Crystal	System	Functional	Remark	Result
SiC	Ti migration by the interstitial mechanism, 3C, charge +4	r2SCAN meta-GGA	this method missed its lab check	E_mig for diffusion in three dimensions 3.50 eV
HfO2	Ca migration by the interstitial mechanism, monoclinic, charge +2	r2SCAN meta-GGA	this method missed its lab check	barrier height for (-1 0 2) in-plane migration 2.33 eV
θ-Al2O3	Cl diffusing interstitially, +1 charge state	RPA+ on HSE06's orbitals	this method missed its lab check	migration energy barrier in the [0 1 0] direction 0.27 eV